At the DFT-r2SCAN level, La5Y2Sc (Pbam, No. 55) shows a magnetic moment per atom of 0.00 μB/atom. At the r2SCAN+U level, AlCrSbO6 (P42nm, No. 102) shows a magnetic moment per atom of 0.00 μB/atom. At the DFT-r2SCAN level, Li5OsO5 (C2/m) shows a magnetic moment per atom of 0.00 μB/atom. At the DFT-r2SCAN level, Ru2MnAl (Fm-3m, No. 225) shows a magnetic moment per atom of 0.00 μB/atom. According to DFT-r2SCAN, BaAg2MnS4 (I222, No. 23) has a magnetic moment per atom of 0.40 μB/atom. At the DFT-r2SCAN level, LaMn2Ni3 (P6/mmm, No. 191) shows a magnetic moment per atom of 1.42 μB/atom. According to r2SCAN+U, Na2CoGeO4 (Pmn21) has a magnetic moment per atom of 0.00 μB/atom. At the DFT-r2SCAN level, Ni6RhGa (C2/m) shows a magnetic moment per atom of 0.52 μB/atom. At the DFT-r2SCAN level, Sc3ZrSn (P21/m) shows a magnetic moment per atom of 0.00 μB/atom. According to DFT-r2SCAN, TlRhF5 (C2/c) has a magnetic moment per atom of 0.00 μB/atom. At the DFT-r2SCAN level, Co24Pt5 (I-43m) shows a magnetic moment per atom of 1.61 μB/atom. According to DFT-r2SCAN, Re6CoPd (P-6m2) has a magnetic moment per atom of 0.03 μB/atom.